With CCSD(T)//ωB97X-D3(BJ), we obtain for the gas-phase dissociative electron attachment e⁻ + SnH2(OMe2) → SnH(OMe2) + H⁻ (remark: not checked against measurements) a thermochemical threshold energy at 0 K of 2.04 eV.
Calculations on the reaction CF₃CHO(g) + e⁻ → CF₃(g) + HCO⁺(g) + 2e⁻ (parent molecule: trifluoroacetaldehyde) with CCSD(T)//ωB97X-D3(BJ) yield a thermochemical threshold energy at 0 K of 11.66 eV.
With r²SCAN-D4//ωB97X-D3(BJ), we obtain for the gas-phase dissociative electron attachment e⁻ + GeMe2Br2 → GeMe2Br + Br⁻ (remark: not checked against measurements) a thermochemical threshold energy at 0 K of 0.27 eV.
Calculations on the gas-phase dissociative electron attachment e⁻ + Hf(NMe2)2(OEt) → Hf(NMe2)(OEt) + NMe2⁻ with r²SCAN-D4//ωB97X-D3(BJ) (remark: not checked against measurements) yield a thermochemical threshold energy at 0 K of 3.56 eV.
With B2GP-PLYP-D3(BJ)//ωB97X-D3(BJ), we obtain for the gas-phase dissociative electron attachment e⁻ + RuH2Cl → RuHCl + H⁻ (remark: not checked against measurements; a species has a lower, rearranged form; a ground state's spin is unsure) a thermochemical threshold energy at 0 K of 1.99 eV.
Calculations on the gas-phase dissociative ionization e⁻ + WF5(OH) → WF5⁺ + OH + 2 e⁻ with B2GP-PLYP-D3(BJ)//ωB97X-D3(BJ) (remark: not checked against measurements) yield a thermochemical threshold energy at 0 K of 13.18 eV.
Calculations on the H-loss channel forming Zn(CF₃)⁻ in DEA to gaseous ZnH(CF₃) with PBE0-D3(BJ)//ωB97X-D3(BJ) (remark: not checked against measurements) yield a thermochemical threshold energy at 0 K of 1.55 eV.
Calculations on the gas-phase dissociative electron attachment e⁻ + HfCl4(OMe2) → HfCl3(OMe2) + Cl⁻ with ωB97M-V//ωB97X-D3(BJ) (remark: not checked against measurements) yield a thermochemical threshold energy at 0 K of 1.54 eV.
With ωB97M-V//ωB97X-D3(BJ), we obtain for the gas-phase electron-impact dissociative ionization e + Be(OH)₂ → Be(OH)⁺ + OH + 2e (remark: not checked against measurements) a thermochemical threshold energy at 0 K of 14.03 eV.
With CCSD(T)//ωB97X-D3(BJ), we obtain for the gas-phase dissociative ionization e⁻ + BH3(NHMe2) → BH2(NHMe2)⁺ + H + 2 e⁻ (remark: not checked against measurements) a thermochemical threshold energy at 0 K of 9.58 eV.
Calculations on the gas-phase dissociative ionization e⁻ + NbH → Nb⁺ + H + 2 e⁻ with ωB97M-V//ωB97X-D3(BJ) (remark: not checked against measurements; an atom's spin-orbit lowering may be too small) yield a thermochemical threshold energy at 0 K of 9.25 eV.
With CCSD(T)//ωB97X-D3(BJ), we obtain for the reaction RuCl₂(CO)₂(g) + e⁻ → RuCl₂(CO)(g) + CO⁺(g) + 2e⁻ (remark: not checked against measurements) a thermochemical threshold energy at 0 K of 15.60 eV.
Calculations on the Br-loss channel forming TaCl₂Br⁻ in DEA to gaseous TaCl₂Br₂ with PBE0-D3(BJ)//ωB97X-D3(BJ) (remark: not checked against measurements) yield a thermochemical threshold energy at 0 K of 2.28 eV.
Calculations on the gas-phase dissociative ionization e⁻ + TaCl4(OAc) → TaCl3(OAc) + Cl⁺ + 2 e⁻ with ωB97M-V//ωB97X-D3(BJ) (remark: not checked against measurements) yield a thermochemical threshold energy at 0 K of 16.76 eV.
With ωB97M-V//ωB97X-D3(BJ), we obtain for the gas-phase ion-pair formation e⁻ + SiBr(NMe2)2 → SiBr(NMe2)⁺ + NMe2⁻ + e⁻ (remark: not checked against measurements) a thermochemical threshold energy at 0 K of 9.88 eV.
With B2GP-PLYP-D3(BJ)//ωB97X-D3(BJ), we obtain for the gas-phase dissociative electron attachment e⁻ + Ir(Me-amd)(CO) → Ir(CO)⁻ + Me-amd (Me-amd: N,N'-dimethylacetamidinato) (remark: not checked against measurements) a thermochemical threshold energy at 0 K of 2.29 eV.
With r²SCAN-D4//ωB97X-D3(BJ), we obtain for the gas-phase dissociative ionization e⁻ + NbCl4(SMe) → NbCl3(SMe) + Cl⁺ + 2 e⁻ (remark: not checked against measurements) a thermochemical threshold energy at 0 K of 16.14 eV.
With B2GP-PLYP-D3(BJ)//ωB97X-D3(BJ), we obtain for dissociative electron attachment to gas-phase WO₂(NH₂)₂ producing WO₂(NH₂)⁻ and NH₂ (remark: not checked against measurements) a thermochemical threshold energy at 0 K of 2.58 eV.
Calculations on dissociative electron capture by gaseous AlH₃ to give AlH₂ + H⁻ with r²SCAN-D4//ωB97X-D3(BJ) (remark: not checked against measurements) yield a thermochemical threshold energy at 0 K of 2.73 eV.
With B2GP-PLYP-D3(BJ)//ωB97X-D3(BJ), we obtain for dissociative electron capture by gaseous CrO₂I₂ to give CrO₂I + I⁻ (remark: not checked against measurements; the double hybrid and the other functionals disagree; spin-contaminated) a thermochemical threshold energy at 0 K of 2.45 eV.
With ωB97M-V//ωB97X-D3(BJ), we obtain for the gas-phase electron-impact dissociative ionization TiOBr + e⁻ → Br⁺ + TiO + 2e⁻ (remark: not checked against measurements) a thermochemical threshold energy at 0 K of 15.72 eV.
Calculations on the gas-phase dissociative electron attachment e⁻ + TeCl(NEtMe) → Te(NEtMe) + Cl⁻ with CCSD(T)//ωB97X-D3(BJ) (remark: not checked against measurements) yield a thermochemical threshold energy at 0 K of -0.79 eV.
With ωB97M-V//ωB97X-D3(BJ), we obtain for the gas-phase dissociative electron attachment e⁻ + (CH2SiH3)2 → SiH3CH2CH2 + SiH3⁻ (parent molecule: 1,4-disilabutane) (remark: not checked against measurements) a thermochemical threshold energy at 0 K of 2.10 eV.
With ωB97M-V//ωB97X-D3(BJ), we obtain for the gas-phase electron-impact dissociative ionization LaOF + e⁻ → O⁺ + LaF + 2e⁻ (remark: not checked against measurements; spin-contaminated) a thermochemical threshold energy at 0 K of 21.05 eV.